{"formula": "monoclinic Cd2 O4 Sn1 Zn1", "sg": "Pm", "case": "-1.2% equibiaxial strain in (001)", "xc": "MACE-MPA-0+D3(BJ) (machine-learned potential)", "V/N [Å^3/atom]": 14.9}